isolated slab with 6 metal-atom layers built from bulk ferroelectric Pca21 Hf0.5Zr0.5O2 in the (010) orientation, P ∥ c, alternating Hf/Zr planes, 1 H2O(ads)/27 Å² on each face by r²SCAN+rVV10 (remark: not checked against measurements) => mean cation–O bond length for 2-coordinate O at the surface 1.98 Å, average Bader charge on surface O atoms bonded to 2 cations -1.23 e, mean cation–O bond length for 4-coordinate O at the surface 2.20 Å, average Bader charge on surface O atoms bonded to 4 cations -1.36 e, average M–OH bond length for surface OH coordinated to 1 cation 2.04 Å, average Bader charge per surface OH with 1 cation neighbor -0.67 e